DFT results

zinc-blende GaN in F-43m by GFN1-xTB (tight binding) => energy difference ΔE with respect to the wurtzite phase -10.83 meV/atom
cubic InN by PBEsol => energy difference ΔE with respect to the wurtzite phase 10.74 meV/atom
AlN in F-43m by SevenNet-0+D3(BJ) (machine-learned potential) => energy difference ΔE with respect to the wurtzite phase 14.52 meV/atom
cubic CdS in F-43m by LDA (remark: doubtful: it includes the strain energy of another functional's geometry) => energy difference ΔE with respect to the wurtzite phase -0.12 meV/atom